Computed values

Ni4BP (P4/mmm, #123); r2SCAN meta-GGA; field gradient Vzz (Ni): -1.93 ×10²¹ V/m²; field gradient's asymmetry (Ni): 0.86; quadrupole coupling size (Ni): 7.55 MHz; highest NQR line (Ni): 4.22 MHz; field gradient Vzz (B): -0.19 ×10²¹ V/m²; field gradient's asymmetry (B): 0.00